Computed values

| compound | symmetry | method | remark | result |
|---|---|---|---|---|
| (101)-oriented AlBe2SbTe2 surface | Cc, No. 9 | r2SCAN+rVV10 | - | surface energy 0.66 J/m2 |
| BaLi2GeTe4 | I-42m, No. 121 | r2SCAN+rVV10 | - | density 4.81 g/cm³; energy above competing phases 0 meV/atom; cohesive energy 3.46 eV/atom |
| Ga2S3 | Cmc21, No. 36 | r2SCAN+rVV10 | - | electrons' least distance to the next band, among the states near their edge 0.33 eV; electron mass in the lightest direction 0.23 mₑ; electron mass in the heaviest direction 0.37 mₑ; distance from the electrons' edge to the other spin's 0.00 eV; electrons' distance to the next band at their edge 0.40 eV; holes' least distance to the next band, among the states near their edge 0.03 eV |
| Y5Dy11O24 | P1, No. 1 | G0W0 from r2SCAN | 4f levels left out | calculated band gap by G0W0 6.11 eV |